First-principles data

Q: What does r2SCAN+rVV10 give for the band of the O-H stretch of weakly hydrogen-bonded OH bonded to Hf and Si (mixed with the O-H stretch of weakly hydrogen-bonded OH bonded to Si; one mode per cell) at the reacting site after the step O-HfBr3* + H → O-HfBr2* + HBr (earlier: HfBr4 binds at O-H and loses Br as HBr) on Q³ α-cristobalite SiO2(101) surface (4.9 SiOH nm⁻²) (simulation cell of 1.6 nm²) (remark: not checked against measurements; the product may have lower forms)?
A: The infrared band strength per cell for out-of-plane polarisation is 45 km/mol.

Q: What does rev-vdW-DF2 give for the band of the antisymmetric deformation of CH3 bonded to three Ru (2 modes per cell) at the reacting site after the step GaMe3 → GaMe2* + Me* on bare (0001)-oriented Ru (simulation cell of 1.0 nm²) (remark: not checked against measurements; the product may have lower forms)?
A: The infrared band strength per cell for out-of-plane polarisation is 0.0 km/mol.

Task: estimate the DFT-PBEsol result for the band of the skeletal bend at N bonded to two C and Si (the higher in wavenumber of 2 such; one mode per cell) at the reacting site before the step O-H* + O-SiH2(NEt2)* → (O)2SiH2* + HNEt2 (earlier: SiH2(NEt2)2 binds at O-H and loses NEt2 as HNEt2) on amorphous InGaZnO4 surface with 6.9 OH groups per nm² (simulation cell of 1.2 nm²) (remark: not checked against measurements; one small patch, and a learned potential made the glass).
Answer: infrared band strength per cell for out-of-plane polarisation 0.2 km/mol

Task: estimate the rev-vdW-DF2 result for the band of the umbrella of GeH3 bonded to Si (mixed with the umbrella of GeH3 bonded to Ge; one mode per cell) at the reacting site after the step Ge2H6(g) → GeH3* + GeH3* (at the two atoms of one dimer (bare Si and bare Ge)) on otherwise H-covered Si(001)-2×1 (2.4 nm² cell) (remark: not checked against measurements; the product may have lower forms).
Answer: infrared band strength per cell for out-of-plane polarisation 150 km/mol

Task: estimate the r2SCAN+rVV10 result for the band of the bend of OH bonded to two Hf (the highest in wavenumber of 3 such; one mode per cell) at the reacting site before the step O-H* + O-HfCl3* → (O)2HfCl2* + HCl (earlier: HfCl4 binds at O-H and loses Cl as HCl; one surface proton had also moved) on hydroxylated (001) surface of monoclinic HfO2 with 7.6 bridging OH groups per nm² (simulation cell of 1.1 nm²) (remark: not checked against measurements).
Answer: infrared band strength per cell for out-of-plane polarisation 0.0 km/mol

Task: estimate the r2SCAN+rVV10 result for the band of the rock of CH3 bonded to N (the 3rd highest in wavenumber of 4 such; one mode per cell) at the reacting site before the step NMe2* → MeN=CH2* + H* (earlier: NMe2 is adsorbed alone) on bare Mo(110) (1.1 nm² cell) (remark: not checked against measurements).
Answer: infrared band strength per cell for out-of-plane polarisation 0.0 km/mol

Q: What does DFT-PBEsol give for the band of the C-C stretch of CH bonded to two C and Ru (mixed with the bend of CH bonded to two C and Ru; the 2nd highest in wavenumber of 4 such; 5 modes per cell) at the reacting site after the step Ru(EtCp)2 → C14H17Ru* + H* (Ru(EtCp)2 dissociates at a C-H bond of an ethyl's CH3) on Ir(111) covered by a quarter monolayer of fcc-hollow O in a (2×2) structure (simulation cell of 1.0 nm²) (remark: not checked against measurements; the product may have lower forms)?
A: The infrared band strength per cell for out-of-plane polarisation is 1.0 km/mol.

Task: estimate the DFT-PBEsol result for the band of the bend of GeH bonded to three Ge (2 modes per cell) at the reacting site after the step Ge-H* + HfCl4 → Ge-HfCl3* + HCl on 2×1-reconstructed (100) face of germanium with one hydrogen atom chemisorbed on every dimer atom (simulation cell of 1.3 nm²) (remark: not checked against measurements; the product may have lower forms).
Answer: infrared band strength per cell for out-of-plane polarisation 0.7 km/mol

Task: estimate the r2SCAN+rVV10 result for the band of the antisymmetric N-H stretch of weakly hydrogen-bonded NH2 bonded to Si (one mode per cell) at the reacting site after the step N-H* + Hf(NEtMe)4 → N-Hf(NEtMe)3* + HNEtMe on β-Si3N4(0001) surface terminated with 6.0 NH2 and 6.0 NH per nm² (simulation cell of 1.5 nm²) (remark: not checked against measurements; the product may have lower forms).
Answer: infrared band strength per cell for out-of-plane polarisation 0.1 km/mol